Calculated properties

substitutional Ni on the Al site at the Σ7(321)[-111] symmetric tilt grain boundary in CsCl-type NiAl, 1.09 solute atoms per nm² by RPBE (remark: not checked against measurements) -> E_seg (best site, relative to the matching site in bulk NiAl, negative if bound) -0.46 eV